Calculated properties

- monoclinic Pb2MgZnTe4 (Pm): WC calculated direct band gap 1.606 eV
- monoclinic CaCd2S3 (C2/m): HLE16 calculated bandgap energy 2.64 eV
- Tl2NiSnTe4 (I-42m): PBEsol (remark: doubtful: it relaxed to a cell whose proportions differ from the given one's by over 8%) volume 28.4 Å³/atom
- C6H10Te6 (C2), at 6 GPa: rVV10 volume 13.1 Å³/atom
- Pt5Ga3 (Pbam): r2SCAN+SOC heat of formation -0.55 eV/atom
- Ba2ScBiPb2O9 (Cmmm): revTPSS calculated direct band gap 1.236 eV
- orthorhombic TiNbMo14 (Cmmm): PBEsol DOS within ~0.4 eV of EF 0.589 states/eV per atom
- Pt3O8 (R-3), +1% biaxial strain in the (0001) plane: PBEsol DOS within ~0.4 eV of EF 0.655 states/eV per atom, ΔE vs. the undeformed cell 1.469 meV atom⁻¹, mean biaxial stress (tension positive) 2.507 GPa
- rhombohedral La3Co7Pd2 (R-3m): HSE06 DOS within ~0.4 eV of EF 0.475 states/eV per atom, spin polarization ratio near the Fermi energy -19.76 %, highest spin moment of any atom 2.004 Bohr magnetons
- orthorhombic Cs2Na2NiPdSe4 (Pmm2): PBEsol (remark: without LO-TO splitting) ω_max(Γ) 269 cm^-1
- cubic Cr (Im-3m), under biaxial strain of -0.5% in the (001) plane: PBEsol+DMFT largest persistent d-electron local moment in the paramagnet 0.118 Bohr magnetons, largest instantaneous d-shell moment m_inst 1.922 Bohr magnetons, ratio of the quasiparticle effective mass to the band mass 1.238
- L10 AuCu, +1.6% strain applied along the [110] axis: HSEsol DOS within ~0.2 eV of EF 0.247 states/eV per atom